Computed values

## interstitial N in a stack of orthorhombic Hf0.5Zr0.5O2 between TiN(111) electrodes with 5.6 more O per nm², 1.5 Å from the terminating plane of the electrode at interface 1, density per area 6.3×10¹³ cm⁻²
r²SCAN results
remark: one site in one model; the defect moves or rebonds away from this site; the oxide holds a little charge at the Fermi level; only its sign was checked against measurements
change in n-type Schottky barrier height, ΔSBH_n (positive with rising EWF): 0.09 eV

## originally adsorbate-free Ge(100) with buckled dimer rows in p(2×2) order, with 9.4 N nm⁻² added by adsorption, reaction 1/2 N2(g) → N(surface), in-plane supercell area: 1.28 nm2
rev-vdW-DF2//r²SCAN+rVV10 results
remark: r2SCAN+rVV10 missed its lab check on metals; a rebuilt layer, which a real surface needn't reach
mean energy of reaction for building up this coverage from zero: 0.18 eV
mean energy change of the reaction on going from 6.2 nm⁻² to this coverage: 0.20 eV